Simulation summary

r²SCAN+rVV10 run on Cu17In2 intermetallic [R-3m], Li_Cu (14-fold site), 1 in 34 finished: density of states within about 0.4 eV of the Fermi level = 0.330 states/eV per atom
r²SCAN+rVV10 run on ScZr2Zn3 [P4/mmm], neutral Zr vacancy, 24-atom cell finished: density of states within about 0.4 eV of the Fermi level = 0.756 states/eV per atom
HSE06 run on Nb3Mo3AgAl intermetallic [R3] finished: density of states within about 0.4 eV of the Fermi level = 0.784 states/eV per atom, shear modulus (Hill average) = 74.50 GPa, Young's modulus (Hill average) = 199.2 GPa, elastic constant C11 = 300.3 GPa, elastic constant C12 = 138.9 GPa, elastic constant C13 = 165.9 GPa
r²SCAN+SOC run on Mg3NbIr4 [P4/mmm], Pb substituting for Mg (site 3 of 3), 1 in 12 finished: density of states within about 0.4 eV of the Fermi level = 0.189 states/eV per atom
r2SCAN run on HfCuSn intermetallic [I4/mmm] finished: density of states within about 0.4 eV of the Fermi level = 0.349 states/eV per atom
r2SCAN run on AuAg12In2Sn [P4mm], neutral Au interstitial, 32-atom cell finished: density of states within about 0.4 eV of the Fermi level = 0.268 states/eV per atom
rev-vdW-DF2 run on ZrIrGe (zirconium iridium germanide) [Pnma] finished: density of states within about 0.4 eV of the Fermi level = 0.562 states/eV per atom
HSE12s run on AgCu8Se6 (silver copper selenide) [R-3] finished: density of states within about 0.4 eV of the Fermi level = 0.417 states/eV per atom
PBEsol run on YCu4Ga intermetallic [Cmmm], Zn_Ga, 1 in 6 finished: density of states within about 0.4 eV of the Fermi level = 0.497 states/eV per atom
PBEsol run on NbRuCoAg intermetallic [Pmmm], Pt_Ru, 25% Pt finished: density of states within about 0.4 eV of the Fermi level = 0.700 states/eV per atom, net spin moment of the cell = 1.12 μB, largest spin moment on one atom = 0.344 μB
LDA run on ScHfTi2Sb2 (scandium hafnium titanium antimonide) [I4mm], Ta_Ti, 1 in 10 finished: density of states within about 0.4 eV of the Fermi level = 0.826 states/eV per atom
HSE06 run on Sr3Zn11 intermetallic [Immm], Ta_Sr (17-fold site), 11.1% Ta finished: density of states within about 0.4 eV of the Fermi level = 0.348 states/eV per atom
r2SCAN run on Sc10Ge3Te3 [P-62m] finished: density of states within about 0.4 eV of the Fermi level = 0.747 states/eV per atom
HSE06 run on Hf3Ir2Au3 intermetallic [P-62m], Pd_Au, 1 in 9 (remark: doubtful) finished: density of states within about 0.4 eV of the Fermi level = 0.356 states/eV per atom
HSE06+D3(BJ) run on 2H-NbS2 [P63/mmc], Ce substituting for Nb, 25% Ce finished: density of states within about 0.4 eV of the Fermi level = 0.490 states/eV per atom
r2SCAN run on LaRuCoB2 (lanthanum ruthenium cobalt boride) [I-4m2], La_i (q = 0), 25-atom cell finished: density of states within about 0.4 eV of the Fermi level = 0.431 states/eV per atom
HSE06 run on PdAu6 intermetallic [P4/mmm] finished: density of states within about 0.4 eV of the Fermi level = 0.227 states/eV per atom
HSE06 run on La2ScPt4Ga3 intermetallic [P-4m2] finished: density of states within about 0.4 eV of the Fermi level = 0.525 states/eV per atom
HSE06 run on PdZrMoSe6 (palladium zirconium molybdenum selenide) [Cm], V_Se (q = 0) (site 5 of 6), 27-atom cell finished: density of states within about 0.4 eV of the Fermi level = 0.236 states/eV per atom
optPBE-vdW run on cubic perovskite BaMoO3 [Pm-3m] finished: density of states within about 0.4 eV of the Fermi level = 0.396 states/eV per atom
r²SCAN+SOC run on Mg2WRh3 [P4/mmm], Au substituting for Rh (next to 8 Mg and 4 Rh), 1 in 12 finished: density of states within about 0.4 eV of the Fermi level = 0.544 states/eV per atom
r²SCAN+rVV10 run on Zr3PtPd2Al3 intermetallic [P31m], Cu_Pd, 1 in 6 finished: density of states within about 0.4 eV of the Fermi level = 0.623 states/eV per atom
r2SCAN run on ScAgZn2 [F-43m], Pd substituting for Ag, 1 in 8 finished: density of states within about 0.4 eV of the Fermi level = 0.415 states/eV per atom
r2SCAN run on Fr2CrSe2 (francium chromium selenide) [Ibam], Cu_Cr, 1 in 6 finished: density of states within about 0.4 eV of the Fermi level = 0.356 states/eV per atom, spin polarisation near the Fermi level = 99.43 %, net spin moment of the cell = 19 μB, largest spin moment on one atom = 3.622 μB